DFT results

| formula | system | theory | remark | infrared intensity per cell for polarization perpendicular to the surface [km/mol] |
|---|---|---|---|---|
| α-cristobalite SiO2(101) with a single-silanol density of 4.9 nm⁻² | band of the bend of OH bonded to Si (mixed with the motion of the slab's own bonds; Si-O stretch of OH bonded to Si; the lower in wavenumber of 2 such; 2 modes per cell) at the reacting site after the step O-H* + HfCl4 → O-HfCl3* + HCl, 1.6 nm² surface cell | r2SCAN+rVV10 | not checked against measurements; the product may have lower forms; less sure, as it couples to atoms that were held | 110 |